trigonal Ta₂C (tantalum hemicarbide) (space group P3̄m1, No. 164), Nb diffusion via vacancies, on the Ta sublattice, in a pair with one Ta vacancy
functional: r2SCAN
remark: this method missed its lab check
activation energy for diffusion with a frozen-in vacancy concentration: 3.12 eV

hexagonal V₂AlC (vanadium aluminum carbide) (space group P6₃/mmc, No. 194), Ir diffusion via vacancies, on the Al sublattice, in a pair with one Al vacancy
functional: r2SCAN
remark: this method missed its lab check
activation energy for diffusion with a frozen-in vacancy concentration: 1.17 eV

HfC (space group Fm-3m), Sc migration by the vacancy mechanism, on Hf's site, paired with a vacancy of Hf
functional: optB86b-vdW on r2SCAN geometries
remark: the same calculation in r2SCAN missed its lab check; a lower path may be missing
activation energy for diffusion with a frozen-in vacancy concentration: 4.96 eV

tetragonal Al₃Ru₂ (space group I4/mmm, No. 139), In diffusion via vacancies, on the Al sublattice, in a pair with one Al vacancy
functional: PBEsol on r2SCAN geometries
remark: the same calculation in r2SCAN missed its lab check; an upper bound
activation energy for diffusion with a frozen-in vacancy concentration: 1.06 eV

cubic CoSi₂ (cobalt disilicide) (space group Fm3̄m, No. 225), Pt diffusion via vacancies, starting from Pt_Si + V_Si, lowest-energy pair with Pt moved to the Co site
functional: r2SCAN
remark: this method missed its lab check; a structure wasn't relaxed in its final electronic state; an upper bound
activation energy for diffusion with a frozen-in vacancy concentration: 1.15 eV

trigonal Ta₂N (ditantalum nitride) (space group P3̄1m, No. 162), In diffusion via vacancies, on the Ta sublattice, in a pair with one Ta vacancy
functional: PBEsol on r2SCAN geometries
remark: the same calculation in r2SCAN missed its lab check
activation energy for diffusion with a frozen-in vacancy concentration: 3.53 eV

cubic HfN (hafnium nitride) (space group Fm3̄m, No. 225), La diffusion via vacancies, on the Hf sublattice, in a pair with one Hf vacancy
functional: r2SCAN
remark: this method missed its lab check
activation energy for diffusion with a frozen-in vacancy concentration: 4.43 eV

orthorhombic TiSi₂ (titanium disilicide) (space group Fddd, No. 70), Ca diffusion via vacancies, substitutional on the Si site, paired with V_Si, lattice parameters a < b < c
functional: optB86b-vdW on r2SCAN geometries
remark: the same calculation in r2SCAN missed its lab check
activation energy for diffusion with a frozen-in vacancy concentration: 0.34 eV